When an O vacancy (charge +2; 1.8 Å into the amorphous ZrO2 from the interface; nearest its centre are O at 2.0 Å, O at 2.2 Å and O at 2.3 Å) in a stack of ZrO2 on Al2O3 (both amorphous) is calculated with PBEsol on HSE06 geometries (remark: atoms' shifts narrowly missed their lab check; one small model of the interface; includes a wider rearrangement of the stack), the defect-induced initial-state O 1s core-level shift for one atom 3.2 Å from the defect center is 0.15 eV, the defect-induced initial-state O 1s core-level shift for one atom 3.3 Å from the defect center is 0.30 eV, the initial-state Zr 3d core-level shift (CLS) in binding energy due to the defect for a single atom at 3.4 Å from its centre (lower in value of 2 inequivalent sites there) is 0.23 eV, the defect-induced Zr 3d XPS binding energy shift in the initial-state approximation for the one atom of the higher-valued of 2 types located 3.4 Å from the center of the defect is 0.42 eV and the defect-induced initial-state Al 2p core-level shift for one atom 3.6 Å from the defect center is 0.62 eV.
We ran PBEsol on r2SCAN geometries on N on O's site (1.7 Å into the monoclinic HfO2(010) from the electrode's outer plane; nearest its centre are N at 0.0 Å, Mo at 1.9 Å and Hf at 2.1 Å) in a stack of monoclinic HfO2(010) between Mo(110) electrodes with 5.6 more O per nm² (remark: atoms' shifts narrowly missed their lab check; one small model of the interface) and found that its defect-induced initial-state O 1s core-level shift for one atom 3.6 Å from the defect center is -0.01 eV and its defect-induced initial-state O 1s core-level shift for one atom 3.8 Å from the defect center is -0.04 eV.
When interstitial H (charge +1; 1.7 Å into the amorphous HfO2 from the interface; nearest its centre are H at 0.0 Å, O at 1.0 Å and O at 2.0 Å) in a stack of a-HfO2 on monolayer WSe2 is calculated with PBEsol on HSE06+D3(BJ) geometries (remark: atoms' shifts narrowly missed their lab check; one small model of the interface; includes a wider rearrangement of the stack), the defect-induced O 1s XPS binding energy shift in the initial-state approximation for the one atom of the higher-valued of 2 types located 3.6 Å from the center of the defect is 0.30 eV and the defect-induced initial-state Se 3d core-level shift for one atom 3.7 Å from the defect center is 0.05 eV.
We ran PBEsol on HSE06+D3(BJ) geometries on an O vacancy with added F (charge +1; 1.0 Å into the amorphous HfO2 from the interface; nearest its centre are F at 0.0 Å, Hf at 2.1 Å and Hf at 2.2 Å) in a stack of a-HfO2 on monolayer MoS2 (remark: atoms' shifts narrowly missed their lab check; one small model of the interface) and found that its defect-induced O 1s XPS binding energy shift in the initial-state approximation for the one atom of the higher-valued of 2 types located 3.8 Å from the center of the defect is 0.38 eV and its defect-induced initial-state O 1s core-level shift for one atom 4.0 Å from the defect center is 0.16 eV.
We ran PBEsol on HSE06 geometries on interstitial H (charge +1; 1.4 Å into the amorphous SiO2 from the interface; nearest its centre are H at 0.0 Å, O at 1.0 Å and O at 2.1 Å) in a stack of amorphous SiO2 with an orthorhombic HfO2(100) overlayer (remark: atoms' shifts narrowly missed their lab check; one small model of the interface) and found that its defect-induced O 1s XPS binding energy shift in the initial-state approximation for the one atom of the higher-valued of 2 types located 3.2 Å from the center of the defect is 0.45 eV, its defect-induced initial-state Si 2p core-level shift for one atom 3.2 Å from the defect center is 0.31 eV and its defect-induced initial-state O 1s core-level shift for one atom 3.3 Å from the defect center is 0.57 eV.
We ran PBEsol on HSE06 geometries on interstitial H (charge +1; 5.8 Å into the amorphous InGaZnO4 from the interface; nearest its centre are H at 0.0 Å, O at 1.0 Å and O at 1.8 Å) in a stack of amorphous HfO2 on amorphous InGaZnO4 (remark: atoms' shifts narrowly missed their lab check; one small model of the interface) and found that its defect-induced initial-state O 1s core-level shift for one atom 2.8 Å from the defect center is 0.22 eV, its defect-induced initial-state O 1s core-level shift for one atom 2.9 Å from the defect center is 0.22 eV, its defect-induced initial-state Ga 2p core-level shift for one atom 2.9 Å from the defect center is 0.27 eV, its defect-induced initial-state O 1s core-level shift for one atom 3.0 Å from the defect center is 0.28 eV, its defect-induced initial-state O 1s core-level shift for one atom 3.2 Å from the defect center is 0.26 eV and its defect-induced initial-state In 3d core-level shift for one atom 3.3 Å from the defect center is 0.23 eV.
We ran PBEsol on r2SCAN geometries on La on Al's site (2.4 Å into the amorphous Al2O3 from the electrode's outer plane; nearest its centre are La at 0.0 Å, O at 2.2 Å and O at 2.3 Å) in a stack of metal-insulator-metal stack (amorphous Al2O3, Mo(110) electrodes, O excess of 6.2 atoms/nm²) (remark: atoms' shifts narrowly missed their lab check; one small model of the interface; the stack has a lower, rebuilt form) and found that its defect-induced initial-state O 1s core-level shift for one atom 3.5 Å from the defect center is -0.43 eV.
We ran PBEsol on HSE06 geometries on an O vacancy with added F (charge +1; 6.4 Å into the amorphous InGaZnO4 from the interface; nearest its centre are F at 0.0 Å, Ga at 1.9 Å and In at 2.2 Å) in a stack of SiO2 on InGaZnO4 (both amorphous) (remark: atoms' shifts narrowly missed their lab check; one small model of the interface) and found that its defect-induced initial-state O 1s binding-energy shift for one atom 2.9 Å from the defect center (2nd highest value among 3 site types at that distance) is 0.29 eV, its initial-state O 1s BE shift due to the defect for the atom with the highest of 3 distinct values 2.9 Å from its center is 0.38 eV, its defect-induced initial-state O 1s binding-energy shift averaged over 2 atoms 3.1 Å from the defect center is 0.22 eV, its defect-induced initial-state Ga 2p core-level shift for one atom 3.2 Å from the defect center is 0.16 eV, its defect-induced initial-state Zn 2p core-level shift for one atom 3.2 Å from the defect center is 0.18 eV and its defect-induced initial-state O 1s core-level shift for one atom 3.3 Å from the defect center is 0.30 eV.
We ran PBEsol on HSE06 geometries on Sn on Ga's site with added H (charge +2; 2.0 Å into the amorphous InGaZnO4 from the interface; nearest its centre are O at 1.5 Å, O at 1.7 Å and H at 1.8 Å) in a stack of Al2O3 on InGaZnO4 (both amorphous) (remark: atoms' shifts narrowly missed their lab check; one small model of the interface; includes a wider rearrangement of the stack) and found that its defect-induced O 1s XPS binding energy shift in the initial-state approximation for the one atom of the higher-valued of 2 types located 3.6 Å from the center of the defect is 0.78 eV, its defect-induced initial-state In 3d core-level shift for one atom 4.0 Å from the defect center is 0.73 eV, its defect-induced initial-state Al 2p core-level shift for one atom 4.4 Å from the defect center is 0.52 eV, its defect-induced initial-state Zn 2p core-level shift for one atom 4.5 Å from the defect center is 0.29 eV and its defect-induced initial-state O 1s core-level shift for one atom 4.5 Å from the defect center is 1.12 eV.
When an O vacancy (charge -2; 3.0 Å into the orthorhombic Hf0.5Zr0.5O2 from the interface; nearest its centre are Zr at 1.7 Å, Hf at 2.1 Å and Zr at 2.3 Å) in a stack of orthorhombic Hf0.5Zr0.5O2(100) on amorphous SiO2 is calculated with PBEsol on HSE06 geometries (remark: atoms' shifts narrowly missed their lab check; one small model of the interface; the alloy is an ordered stand-in), the defect-induced initial-state O 1s core-level shift for one atom 3.4 Å from the defect center is -0.42 eV, the defect-induced initial-state O 1s core-level shift for one atom 3.5 Å from the defect center is -0.30 eV, the defect-induced initial-state O 1s core-level shift for one atom 3.6 Å from the defect center is -0.23 eV, the defect-induced initial-state Zr 3d core-level shift for one atom 3.6 Å from the defect center is -0.38 eV and the defect-induced initial-state Hf 4f core-level shift for one atom 3.7 Å from the defect center is -0.44 eV.
We ran PBEsol on HSE06+D3(BJ) geometries on an O dangling bond (backed by one Al) (charge -1; 1.7 Å into the amorphous Al2O3 from the interface; nearest its centre are O at 0.0 Å, H at 1.0 Å and Al at 1.8 Å) in a stack of a-Al2O3 on monolayer WSe2 (remark: atoms' shifts narrowly missed their lab check; one small model of the interface; includes a wider rearrangement of the stack; a bond of the stack has broken; the defect has rebonded away from its first site) and found that its initial-state O 1s BE shift due to the defect for the atom with the highest of 3 distinct values 2.7 Å from its center is 1.06 eV, its initial-state O 1s core-level shift (CLS) in binding energy due to the defect for a single atom at 2.9 Å from its centre (lower in value of 2 inequivalent sites there) is -2.91 eV, its defect-induced O 1s XPS binding energy shift in the initial-state approximation for the one atom of the higher-valued of 2 types located 2.9 Å from the center of the defect is -0.01 eV, its defect-induced initial-state O 1s core-level shift for one atom 3.2 Å from the defect center is -0.11 eV, its initial-state Al 2p core-level shift (CLS) in binding energy due to the defect for a single atom at 3.3 Å from its centre (lower in value of 2 inequivalent sites there) is -1.10 eV and its defect-induced Al 2p XPS binding energy shift in the initial-state approximation for the one atom of the higher-valued of 2 types located 3.3 Å from the center of the defect is -0.19 eV.
When an O vacancy (charge +2; 0.1 Å into the amorphous HfO2 from the interface; nearest its centre are O at 1.0 Å, Hf at 2.2 Å and Hf at 2.3 Å) in a stack of HfO2 on In3GaZn2O8 (both amorphous) is calculated with PBEsol on HSE06 geometries (remark: atoms' shifts narrowly missed their lab check; one small model of the interface; includes a wider rearrangement of the stack; atoms move off their sites), the initial-state O 1s core-level shift (CLS) in binding energy due to the defect for a single atom at 2.8 Å from its centre (lower in value of 2 inequivalent sites there) is 0.31 eV, the defect-induced O 1s XPS binding energy shift in the initial-state approximation for the one atom of the higher-valued of 2 types located 2.8 Å from the center of the defect is 0.78 eV, the defect-induced initial-state O 1s core-level shift for one atom 3.1 Å from the defect center is 0.11 eV, the defect-induced initial-state O 1s core-level shift for one atom 3.2 Å from the defect center is 0.29 eV, the initial-state ΔBE(O 1s) due to the defect (avg. of 2 atoms, lower ΔBE of 2 site types 3.4 Å from defect center) is 0.10 eV and the defect-induced O 1s XPS binding energy shift in the initial-state approximation for the one atom of the higher-valued of 2 types located 3.4 Å from the center of the defect is 0.58 eV.
When interstitial H (charge +1; 4.6 Å into the amorphous ZrO2 from the interface; nearest its centre are H at 0.0 Å, O at 1.0 Å and O at 2.2 Å) in a stack of amorphous ZrO2 on amorphous SiO2 is calculated with PBEsol on HSE06 geometries (remark: atoms' shifts narrowly missed their lab check; one small model of the interface), the defect-induced initial-state O 1s core-level shift for one atom 1.0 Å from the defect center is 1.41 eV, the defect-induced initial-state O 1s core-level shift for one atom 2.2 Å from the defect center is 0.23 eV, the defect-induced initial-state O 1s binding-energy shift averaged over 2 atoms 2.4 Å from the defect center is 0.20 eV, the defect-induced initial-state O 1s core-level shift for one atom 2.7 Å from the defect center is 0.19 eV, the defect-induced initial-state Zr 3d core-level shift for one atom 2.7 Å from the defect center is 0.30 eV and the initial-state Zr 3d core-level shift (CLS) in binding energy due to the defect for a single atom at 2.8 Å from its centre (lower in value of 2 inequivalent sites there) is 0.20 eV.
We ran PBEsol on HSE06 geometries on interstitial H (charge -1; 3.4 Å into the amorphous Al2O3 from the interface at the Ga face (0001) of Al0.25Ga0.75N; nearest its centre are H at 0.0 Å, Al at 1.6 Å and Al at 1.7 Å) in a stack of Al2O3/Al0.25Ga0.75N(0001) (remark: atoms' shifts narrowly missed their lab check; one small model of the interface; the glass has partly ordered) and found that its defect-induced initial-state O 1s core-level shift for one atom 3.2 Å from the defect center is -0.21 eV.
We ran PBEsol on HSE06+D3(BJ) geometries on an O dangling bond (backed by one Si) (charge -1; 1.5 Å into the amorphous SiO2 from the interface; nearest its centre are O at 0.0 Å, H at 1.4 Å and Si at 1.6 Å) in a stack of a-SiO2 on monolayer MoS2 (remark: atoms' shifts narrowly missed their lab check; one small model of the interface) and found that its defect-induced initial-state O 1s core-level shift for one atom 3.5 Å from the defect center is -0.99 eV, its defect-induced initial-state S 2p core-level shift for one atom 3.5 Å from the defect center is -0.43 eV, its defect-induced initial-state Si 2p core-level shift for one atom 3.5 Å from the defect center is -1.08 eV, its defect-induced initial-state Si 2p core-level shift for one atom 3.7 Å from the defect center is -1.01 eV, its defect-induced initial-state S 2p core-level shift for one atom 4.0 Å from the defect center is -0.36 eV and its defect-induced initial-state Si 2p core-level shift for one atom 4.1 Å from the defect center is -0.83 eV.
When a Ga dangling bond (backed by two As and one O) with added F (charge 0; at the interface; nearest its centre are F at 0.9 Å, Ga at 0.9 Å and O at 2.4 Å) in a stack of Al2O3 on the cation-terminated (001) face of In0.5Ga0.5As is calculated with PBEsol on HSE06 geometries (remark: atoms' shifts narrowly missed their lab check; one small model of the interface; the alloy is an ordered stand-in), the defect-induced initial-state O 1s core-level shift for one atom 3.0 Å from the defect center is -0.14 eV, the defect-induced initial-state Al 2p core-level shift for one atom 3.1 Å from the defect center is -0.08 eV, the defect-induced initial-state O 1s core-level shift for one atom 3.5 Å from the defect center is -0.38 eV, the defect-induced initial-state In 3d core-level shift for one atom 3.7 Å from the defect center is -0.06 eV, the defect-induced initial-state O 1s core-level shift for one atom 3.8 Å from the defect center is -0.13 eV and the defect-induced initial-state Al 2p core-level shift for one atom 3.8 Å from the defect center is -0.18 eV.